{"compound": "conversion of Si(NH2)2(SiH3)(NHSiH3) and H2O to SiH3(NH2) and Si(OH)(NH2)2(SiH3) in an aqueous medium", "system": "1 mol dm⁻³ in pure water, undissociated forms, no explicit solvent", "method": "PBE0-D3(BJ)/SMD//B3LYP-D4", "remark": "checked against only a few measurements", "change in Gibbs energy on reaction at 25 °C [kJ/mol]": -36.5}
{"compound": "Si–N bond cleavage in Si(NH2)3-N(CH3)SiH3 (a cluster model of SiCN) by H3PO4 in aqueous solution", "system": "3 additional explicit waters, etchant concentration 1 mol/L, associative mechanism, alternative to the lowest-energy path located", "method": "LC-ωPBE-D3(BJ)/SMD//B3LYP-D4", "remark": "this method missed its lab check; ωB97M-V's Si-N barriers are far below those from measured etch rates", "activation free energy at 25 °C (largest rise from the reactants or any earlier minimum) [kJ/mol]": 28.7}
{"compound": "MoH(CO) adsorbed on Mo(110)", "method": "rev-vdW-DF2", "Mo-H bond length of the adsorbed species [angstrom]": 1.93}
{"compound": "W self-diffusion along the Σ17 (530)[001] symmetric tilt grain boundary in bcc W", "method": "RPBE", "remark": "the same calculation in r2SCAN missed its lab check", "activation energy for W vacancy migration along [001] [eV]": 1.23, "activation energy for W vacancy migration along [3-50] [eV]": 1.23, "self-interstitial migration barrier along [001] (W) [eV]": 1.03, "self-interstitial migration barrier along [3-50] (W) [eV]": 1.53}
{"compound": "loss of Br⁻ from PbBr2 on gas-phase electron attachment to leave neutral PbBr", "method": "B2GP-PLYP-D3(BJ)//ωB97X-D3(BJ)", "remark": "not checked against measurements", "reaction threshold energy from thermochemistry at 0 K [eV]": -0.31}
{"compound": "amorphous indium gallium zinc oxide with an atomic ratio of In:Ga:Zn = 3:1:2", "system": "H atom (of a hydroxyl; nearest O at 0.981 and 1.83 Å; its O has Zn at 2.07 Å (which has 4 O), In at 2.12 Å (5 O)) at interstitial H (charge +1; as a hydroxyl; nearest metals Zn at 2.4 Å, In at 2.7 Å, In at 2.7 Å, In at 2.7 Å and Ga at 3.4 Å)", "method": "LAK on r²SCAN geometries", "remark": "such values missed their lab check, which had only other elements; a learned potential made the glass", "C_Q (e²qQ/h) of ²H [MHz]": 0.243, "η (EFG)": 0.09}
{"compound": "bulk GaAs (F-43m) in which 3.12% of the gallium sites are occupied by zinc (impurity density 6.9×10²⁰ cm⁻³)", "system": "neutral dopant in a -43m configuration, repeated periodically, cell clamped at the dopant-free r2SCAN lattice", "method": "DFT-r2SCAN", "remark": "not checked against measurements", "⟨d_NN⟩ around Zn [angstrom]": 2.435, "Zn off-center displacement [angstrom]": 0.00, "mean nearest-neighbour distance at the substitution site in the pristine host [angstrom]": 2.454}
{"compound": "AsH3 bound to hydroxylated α-Al2O3(0001), areal density of bridging OH 15.3/nm²", "system": "intact molecule, surface coverage 0.73 nm^-2", "method": "r²SCAN+rVV10", "remark": "not checked against measurements", "adsorption energy, negative when adsorption is favourable [eV]": -0.31}
{"compound": "Cl_O in amorphous In-Ga oxide (In:Ga = 3:1)", "system": "oxygen position formerly bound to gallium (1.97 Å) and indium (2.12, 2.19, 2.32 Å), electron chemical potential at the CBM, atomic references ½Cl2 and ½O2", "method": "DFT-r2SCAN", "remark": "a learned potential made the glass; not checked against measurements; one site in one model", "ΔE_f (charge +1) [eV]": 1.62}
{"compound": "polar orthorhombic ZrO2 (space group 29) with cation-site Al at 6.25% and compensating O vacancies on 1.56% of the O sublattice", "system": "(111) film, 0% biaxial strain, one Zr30Al2O63 SQS", "method": "DFT-PBEsol", "remark": "not checked against measurements", "one third of the trace of the static dielectric tensor at fixed strain": 31.0, "out-of-plane static relative permittivity of the film, strain-clamped": 33.3, "orientationally averaged ε_∞": 5.39, "clamped static relative permittivity along a (long axis)": 22.3, "clamped static relative permittivity along b": 29.7, "clamped static relative permittivity along the polar axis c": 40.9}
{"compound": "gas-phase reaction TaO(OiPr)3 → Ta(O)H(OiPr)2 + Me2CO", "method": "ωB97M-V//PBE0-D3(BJ)", "remark": "not checked against measurements; the saddle lies below the separated products", "single-step barrier height in enthalpy at 298 K [kJ/mol]": 179.8, "one-step free-energy barrier, ΔG‡, at T = 298 K and p = 1 bar [kJ/mol]": 177, "one-step free-energy barrier, ΔG‡, at T = 500 K and p = 1 bar [kJ/mol]": 173, "one-step free-energy barrier, ΔG‡, at T = 700 K and p = 1 bar [kJ/mol]": 170}
{"compound": "gas-phase dissociative electron attachment e⁻ + AlMe2(SiH3) → AlMe(SiH3)⁻ + CH3", "method": "r²SCAN-D4//ωB97X-D3(BJ)", "remark": "not checked against measurements", "reaction threshold energy from thermochemistry at 0 K [eV]": 1.98}